Calculations on a single interstitial W atom in a-Zr2Al2O7 (defect charge +5, ensemble average over cells) with PBEsol on r²SCAN geometries (remark: not checked against measurements; a learned potential made the glass; a saddle is unconfirmed; a lower path may be missing) yield a migration energy barrier to a distance of 10 Å, referenced to the lowest site of 7.43 eV.

Calculations on a single interstitial In atom in a-TiO2 (defect charge +3, ensemble average over cells) with r²SCAN+rVV10 on r²SCAN geometries (remark: not checked against measurements; a learned potential made the glass; a lower path may be missing) yield a migration energy barrier to a distance of 10 Å, referenced to the lowest site of 2.80 eV.

With DD-PBE0 on r²SCAN geometries, we obtain for an extra Pt atom in hydrogenated amorphous silicon carbonitride (SiCN:H) with 39% H (charge 0, mean over cells) (remark: not checked against measurements; the glass is a bond-switching model; a lower path may be missing) a migration energy barrier to a distance of 10 Å, referenced to the lowest site of 3.04 eV.

With r²SCAN+rVV10 on r²SCAN geometries, we obtain for a single interstitial Al atom in a-GeSe2 (defect charge +1, ensemble average over cells) (remark: not checked against measurements; a learned potential made the glass; the guest binds to a flaw of the glass in some cells; charge or spin leaves the guest in some cells; a lower path may be missing) a migration energy barrier to a distance of 10 Å, referenced to the lowest site of 2.50 eV.

Calculations on Zn_i in Si-rich a-SiN:H with 13 at.% H (defect charge 0, ensemble average over cells) with PBEsol on r²SCAN geometries (remark: not checked against measurements; the glass is a bond-switching model; a lower path may be missing) yield a migration energy barrier to a distance of 10 Å, referenced to the lowest site of 1.81 eV.

With r2SCAN meta-GGA, we obtain for an extra Sb atom in phosphosilicate glass with one P to eight Si (charge 0, mean over cells) (remark: not checked against measurements; the glass is a bond-switching model; a lower path may be missing) a migration energy barrier to a distance of 10 Å, referenced to the lowest site of 2.05 eV.

Calculations on an extra Pt atom in amorphous Al2O3 (charge 0, mean over cells) with PBEsol on r²SCAN geometries (remark: not checked against measurements; a learned potential made the glass) yield a migration energy barrier to a distance of 10 Å, referenced to the lowest site of 3.07 eV.

With HSE06 on r²SCAN geometries, we obtain for an extra W atom in amorphous Ta3N5 (charge +6, mean over cells) (remark: not checked against measurements; a learned potential made the glass; a saddle is unconfirmed; a lower path may be missing; the glass settles at the lowest site, which raises the barrier) a migration energy barrier to a distance of 10 Å, referenced to the lowest site of 8.22 eV.

With r2SCAN meta-GGA, we obtain for an extra cobalt atom in amorphous SiOₓ where x = 1.75 (defect charge 0, ensemble average over cells) (remark: not checked against measurements; the glass is a bond-switching model) a migration energy barrier to a distance of 10 Å, referenced to the lowest site of 1.60 eV.

Calculations on an excess Tl atom dissolved in porous OSG (SiCOH) at two methyl groups per three Si (defect charge +1, ensemble average over cells) with DD-PBE0 on r²SCAN geometries (remark: not checked against measurements; the glass is a bond-switching model; a saddle is unconfirmed) yield a migration energy barrier to a distance of 10 Å, referenced to the lowest site of 0.34 eV.

With r2SCAN meta-GGA, we obtain for a single interstitial Au atom in a-InGaZnO4 (defect charge +1, ensemble average over cells) (remark: not checked against measurements; a learned potential made the glass) a migration energy barrier to a distance of 10 Å, referenced to the lowest site of 2.52 eV.

With DD-PBE0 on r²SCAN geometries, we obtain for a single interstitial Ag atom in a-Si3N4 (defect charge +1, ensemble average over cells) (remark: not checked against measurements; a learned potential made the glass; a lower path may be missing; the guest binds to a flaw of the glass in some cells) a migration energy barrier to a distance of 10 Å, referenced to the lowest site of 3.53 eV.

Calculations on an extra yttrium atom in amorphous SiOₓ where x = 1.5 (defect charge +1, ensemble average over cells) with r²SCAN+rVV10 on r²SCAN geometries (remark: not checked against measurements; the glass is a bond-switching model; charge or spin leaves the guest in some cells; a lower path may be missing; the glass settles at the lowest site, which raises the barrier) yield a migration energy barrier to a distance of 10 Å, referenced to the lowest site of 2.31 eV.

With HSE06 on r²SCAN geometries, we obtain for an extra Co atom in amorphous TiSi2O6 (charge 0, mean over cells) (remark: not checked against measurements; a learned potential made the glass; charge or spin leaves the guest in some cells) a migration energy barrier to a distance of 10 Å, referenced to the lowest site of 0.49 eV.

Calculations on an extra Al atom in amorphous SiO2 of low density (charge 0, mean over cells) with r2SCAN meta-GGA (remark: not checked against measurements; the glass is a bond-switching model; a saddle is unconfirmed) yield a migration energy barrier to a distance of 10 Å, referenced to the lowest site of 1.98 eV.

Calculations on a single interstitial Rh atom in a-Zr2Al2O7 (defect charge +1, ensemble average over cells) with HSE06 on r²SCAN geometries (remark: not checked against measurements; a learned potential made the glass; an electronic state is unsure; a lower path may be missing) yield a migration energy barrier to a distance of 10 Å, referenced to the lowest site of 2.81 eV.

With r2SCAN meta-GGA, we obtain for an interstitial Ca atom in hydrogenated amorphous silicon containing 10 at.% hydrogen (defect charge +2, ensemble average over cells) (remark: not checked against measurements; a learned potential made the glass; a saddle is unconfirmed; a lower path may be missing) a migration energy barrier to a distance of 10 Å, referenced to the lowest site of 2.31 eV.